First-principles data

We ran PET-OMat-S (machine-learned potential) on a sheet of Sb2SeTe2 (-1% biaxial strain in its plane) and found that its strain energy per atom is 1.352 meV/atom and its average in-plane stress (tensile positive) is -0.687 N/m.
We ran PBEsol on the copper aluminum gallium oxide Cu₂AlGaO₄ in No. 162 and found that its V/N is 10 Å³/atom.
When a sheet of As2Te3 is calculated with r2SCAN, the CBM depth below vacuum is 4.2 eV.
We ran PBE on Li₂CO₃ in No. 12 and found that its a-axis lattice constant is 8.696 Å, its unit cell dimension b is 4.894 Å, its c-axis length is 5.430 Å, its crystal density is 2.168 g/cm3, its mean nearest-neighbour (NN) spacing is 1.556 Å and its conventional-cell β is 101.6 degrees. As measured, Li2CO3 (monoclinic, C2/c) has a density of 2.111 g/cm³.
When BaIn intermetallic in No. 221 is calculated with PET-OMat-S (machine-learned potential), the V/N is 39 Å³/atom.
We ran WC on La₂MnSiO₆ in No. 123 and found that its calculated E_g is 0.0 eV.
When the magnesium oxide MgO in No. 225 (+1.5% uniaxial strain along [110]) is calculated with PBE, the electron band mass is 0.34 m₀.
We ran PBEsol on the tantalum vanadium nitride TaVN₂ in No. 187 (+1% biaxial strain in the (0001) plane) and found that its mean density of states in a window of roughly ±0.2 eV centred on E_F is 0.111 states/eV per atom, its strain energy per atom is 4.517 meV/atom and its ⟨σ_∥⟩ (tension positive) is 7.617 GPa.
When HfTi3Si8 in C222 is calculated with LAK, the mean density of states in a window of roughly ±0.4 eV centred on E_F is 0.317 states/eV per atom.
When RhCo intermetallic in No. 166 is calculated with revTPSS, the magnetic moment per atom is 0.0 μB per atom.
When ZrSiO₄ in No. 13 (at 1.5 GPa) is calculated with PBE, the a-axis lattice constant is 5.311 Å, the unit cell dimension b is 5.378 Å, the c-axis length is 5.388 Å, the crystal density is 4.450 g/cm3, the mean nearest-neighbour (NN) spacing is 1.822 Å and the shortest O–X distance (X in the first shell) is 1.773 Å. Experimentally, ZrSiO4 (phase not stated) at ambient pressure has a density of 4.7 g/cm³.
We ran PBE on Pb₂GeSi₅ in No. 8 (on the lattice of Sn2GeSi5) and found that its frequency of the lowest Γ-point optical mode (negative values denote imaginary frequencies) is 29.44 cm⁻¹.
We ran PBEsol on SiGe in I-4m2 and found that its crystal density is 5.008 g/cm3, its mean nearest-neighbour (NN) spacing is 2.565 Å, its a-axis lattice constant is 4.944 Å, its c-axis length is 2.732 Å and its average nearest-neighbor distance at the 6-coordinate Ge site is 2.620 Å.
When Mn4SeTe3 in P4mm (+0.5% biaxial strain in the (001) plane) is calculated with PBE, the maximum site-projected spin moment is 3.612 Bohr magnetons.
When TiGeSi in No. 15 (-1.6% biaxial strain in the (001) plane) is calculated with BLYP, the mean density of states in a window of roughly ±0.2 eV centred on E_F is 0.383 states/eV per atom, the strain energy per atom is 5.592 meV/atom and the ⟨σ_∥⟩ (tension positive) is -3.478 GPa.
When Ti2Fe4SnC in P4/mmm (at 4 GPa) is calculated with revTPSS (remark: doubtful), the mean density of states in a window of roughly ±0.2 eV centred on E_F is 0.146 states/eV per atom.
When Ti₂S₃Se in No. 156 is calculated with PBE+D3(BJ), the V/N is 19 Å³/atom.
We ran PBEsol on GeSiO₄ in No. 113 (+2% biaxial strain in the (001) plane) and found that its a-axis lattice constant is 4.391 Å, its c-axis length is 5.522 Å, its crystal density is 5.138 g/cm3, its mean nearest-neighbour (NN) spacing is 1.791 Å, its shortest O–X distance (X in the first shell) is 1.775 Å and its d_max from O to its first coordination shell is 1.939 Å.
We ran r2SCAN on InGa₂P₂Sb in No. 156 and found that its V/N is 25 Å³/atom.
We ran PBEsol on Ge₂SiN₄ in No. 122 (+2% biaxial strain in the (001) plane) (remark: doubtful) and found that its directionally averaged hole effective mass (harmonic mean) is 1.469 m₀.
When Sb2S3 in Pnma (-0.75% uniaxial strain along [010]) is calculated with PBE+D3(BJ) (remark: without LO-TO splitting), the maximum zone-center phonon frequency (no LO-TO splitting) is 326 cm⁻¹.
We ran PBE on Hf3Ti2N5 in C2/m and found that its a-axis lattice constant is 10.42 Å, its unit cell dimension b is 3.149 Å, its c-axis length is 7.697 Å, its crystal density is 10.59 g/cm3, its mean nearest-neighbour (NN) spacing is 2.184 Å and its conventional-cell β is 119.4 degrees.
We ran PBE on SnSiO4 in I-4 (remark: doubtful) and found that its directionally averaged hole effective mass (harmonic mean) is 4.524 m₀.
When NaMgAs in P4/nmm (-0.5% uniaxial strain along [100]) is calculated with PBEsol (remark: without LO-TO splitting), the maximum zone-center phonon frequency (no LO-TO splitting) is 311 cm⁻¹.
We ran PBEsol on zinc-blende AlP in F-43m (-2% biaxial strain in the (110) plane) and found that its V/N is 20 Å³/atom.
When KZn2Ga in F-43m is calculated with r2SCAN, the mean density of states in a window of roughly ±0.2 eV centred on E_F is 0.407 states/eV per atom and the mean carrier speed at the Fermi energy is 8.172 10⁵ m/s.
When the hafnium iron silicide HfFeSi₂ in No. 71 is calculated with PBE, the heat of formation is -0.7 eV per atom.
We ran HSE06 on the calcium gallium nitride Ca₆GaN₅ in No. 193 (on the lattice of Sr6GaN5) and found that its calculated direct band gap is 1.773 eV.
When B₄NP₂As in No. 38 (at 8 GPa) is calculated with PBEsol, the d_max from As to its first coordination shell is 2.005 Å and the change in cell volume is -4.080 %.
When a sheet of BiInSe3 (-0.8% biaxial strain in its plane) is calculated with PBE (remark: without LO-TO splitting), the maximum zone-center phonon frequency (no LO-TO splitting) is 192 cm⁻¹.
We ran PBEsol on Ta2Nb3As5 in C2/m and found that its V/N is 18 Å³/atom.
We ran MACE-MPA-0 (machine-learned potential) on the lead strontium hafnium oxide PbSrHf₂O₆ in No. 121 and found that its V/N is 14 Å³/atom.